Computed values

r2SCAN+rVV10 gives Cs2PbCl2F2 in #139 a lowest zone-center optical phonon frequency of 28 cm⁻¹, a highest zone-centre vibrational frequency including the LO shift of 274 cm⁻¹ and an average frequency ω_avg of the polar lattice vibrations of 37 cm⁻¹.